DFT results

According to r2SCAN+rVV10, the etch step *PdBr + *Br → PdBr2(g) (the Pd is an adatom, and takes Br from the terrace) on Pd(111) at a terrace loading of 3.8 Br/nm² (simulation cell with a 1.05 nm² cross-section parallel to the surface) (remark: r2SCAN+rVV10's magnetism here may be an artefact; the saddle may be that of another motion) has a Bader charge of the reacting Br atom at the transition state of -0.31 e.